Computed values

According to one-shot HSE06 on r2SCAN+rVV10 orbitals and geometries, a free-standing (001) film of 6 cation layers cut from non-polar orthorhombic (Pbcn) ZrO2 (indexed on a 5.0 × 5.6 × 5.2 Å cell, with 1 H2O taken up on each face per 28 Å² cell) (remark: not checked against measurements) has a parent-crystal ΔE vs. bulk monoclinic (P21/c) of 108.6 meV per cation.

According to r2SCAN+rVV10, an unsupported (100) nanosheet comprising 8 cationic layers of t-Hf0.5Zr0.5O2 (P42/nmc) (indexed with a = 3.6 Å, b = 3.6 Å, c = 5.2 Å, alternating Hf/Zr layers, coverage of 1 H2O per 37 Å² surface cell on each side) (remark: not checked against measurements) has a parent-crystal ΔE vs. bulk monoclinic (P21/c) of 94.5 meV per cation.

According to r2SCAN on r2SCAN+rVV10 geometries, a slab model of the orthorhombic Pca21 HfO2 (011) surface (free-standing, 7 cation layers) (uncapped clean surfaces, c-axis polar) (remark: not checked against measurements) has a parent-crystal ΔE vs. bulk monoclinic (P21/c) of 61.7 meV per cation.